compound & symmetry & method & result \\
\hline
K4 O21 Te2 U5 & No. 2 & r2SCAN shifted to the HSE06 gap & refractive index at 589 nm in a direction 31° from the b axis 1.90; n(589 nm) at 45° from c 1.93; principal refractive index at 589 nm (29° from a) 1.97 \\
Ag2 B2 Mn1 O6 & No. 148 & r2SCAN+U shifted to the HSE06 gap & real part of the refractive index at 589 nm with the electric field perpendicular to c 2.55; refractive index along the c axis at 589 nm 2.36 \\
Mg1 S2 Zn1 & No. 33 & r2SCAN shifted to the HSE06 gap & na(589 nm) 2.18; refractive index at 589 nm for light polarized along b 2.18; refractive index along the c axis at 589 nm 2.20 \\
C13H15BrNO5Re & No. 2 & r2SCAN+rVV10 shifted to the HSE06 gap & n(589 nm) at 24° from c 1.81; na(589 nm) 1.86; refractive index at 589 nm nearly normal to the ac plane 1.93 \\
InWO4F & C2/m & r2SCAN shifted to the HSE06 gap & principal refractive index at 589 nm (6° from a) 1.74; refractive index (589 nm, nearly ⊥ ab plane) 1.75; refractive index at 589 nm for light polarized along b 1.77 \\
Ag1 Br6 Li1 Sr2 & No. 146 & r2SCAN+rVV10 shifted to the HSE06 gap & real part of the refractive index at 589 nm with the electric field perpendicular to c 1.85; refractive index along the c axis at 589 nm 1.84 \\
Ba3 Gd1 Lu1 S6 & No. 167 & r2SCAN+rVV10 shifted to the HSE06 gap & real part of the refractive index at 589 nm with the electric field perpendicular to c 2.37; refractive index along the c axis at 589 nm 2.53 \\
H6 Na2 O6 Ru1 & No. 147 & r2SCAN+rVV10 shifted to the HSE06 gap & real part of the refractive index at 589 nm with the electric field perpendicular to c 1.79; refractive index along the c axis at 589 nm 1.85 \\
NaTl3Ce2S6 & C2/m & r2SCAN+rVV10 shifted to the HSE06 gap & principal refractive index at 589 nm (11° from a) 3.33; refractive index at 589 nm for light polarized along b 3.37; n(589 nm) at 29° from c 3.37 \\
Ca2VO3(AsO4) & Cm & r2SCAN shifted to the HSE06 gap & principal refractive index at 589 nm (20° from a) 1.79; refractive index at 589 nm for light polarized along b 1.85; n(589 nm) at 32° from c 1.85 \\
Sr4N2HI & R-3m & r2SCAN shifted to the HSE06 gap & real part of the refractive index at 589 nm with the electric field perpendicular to c 2.33; refractive index along the c axis at 589 nm 2.42 \\
C12H11BrN2O & No. 2 & r2SCAN+rVV10 shifted to the HSE06 gap & n(589 nm) at 42° from c 1.55; principal refractive index at 589 nm (38° from a) 1.88; n(589 nm) at 49° from c 2.61 \\